Computed values

When W at the Mo position (W_Mo) in scheelite-type CaMoO4 (1/8 substitution) is calculated with PBEsol, the ΔE_sub is -0.65 eV.
We ran rev-vdW-DF2 on Sn at the Al position (Sn_Al) (site 3 of 4) in rhombohedral Al4C6Hf2Zr (space group R3m) (1/16 substitution) (remark: doubtful: it includes the strain energy of another functional's geometry) and found that its ΔE_sub is 2.62 eV.
We ran rev-vdW-DF2 on Zn at the Pt position (Zn_Pt) in moncheite (PtTe2) (1/9 substitution) (remark: doubtful: it includes the strain energy of another functional's geometry) and found that its ΔE_sub is 0.61 eV.
We ran LDA on In at the Zr position (In_Zr) (12-fold site) in tetragonal Te4Zr5 (space group I4/m) (1/15 substitution) (remark: doubtful: it includes the strain energy of another functional's geometry) and found that its ΔE_sub is 0.70 eV.